Calculations on an antimony dopant on a boron site in cubic BN (uncharged defects at 1E20/cm3, 300 K, relaxation-time approx.) with r²SCAN + T-matrix and Boltzmann transport (remark: this method missed its lab check) yield a phonon frequency at 50% cumulative lattice thermal conductivity of 11 THz and a phonon mean free path (MFP) at which cumulative κ reaches 50% of the total of 54 nm.

Calculations on Mg on Sn's site in rutile SnO2 (P42/mnm) (charge -2, no free-carrier scattering, 1e20 defects/cm³, 300 K, relaxation-time approximation) with PBEsol (partly with r²SCAN force constants) + T-matrix and Boltzmann transport (remark: the same calculation in r2SCAN missed its lab check on dopants that give free carriers; the defect's scattering is probably a little low) yield a phonon frequency at 50% cumulative lattice thermal conductivity of 2.6 THz and a phonon mean free path (MFP) at which cumulative κ reaches 50% of the total of 66 nm.

With PBEsol (partly with r²SCAN force constants) + T-matrix and Boltzmann transport, we obtain for interstitial F in zinc-blende InAs (F-43m) (charge -1, no free-carrier scattering, 1e20 defects/cm³, 300 K, relaxation-time approximation) (remark: the same calculation in r2SCAN missed its lab check on dopants that give free carriers; the defect's scattering is probably a little low; the host's gap nearly or wholly closes in this functional) a phonon frequency at 50% cumulative lattice thermal conductivity of 0.93 THz and a phonon mean free path (MFP) at which cumulative κ reaches 50% of the total of 330 nm.

With HSE06 (partly with r²SCAN force constants) + T-matrix and Boltzmann transport, we obtain for interstitial Cu in zinc-blende AlP (F-43m) (charge +1, no free-carrier scattering, 1e20 defects/cm³, 300 K, relaxation-time approximation) (remark: the same calculation in r2SCAN missed its lab check on dopants that give free carriers; the defect's scattering is probably a little low) a phonon frequency at 50% cumulative lattice thermal conductivity of 3.3 THz and a phonon mean free path (MFP) at which cumulative κ reaches 50% of the total of 90 nm.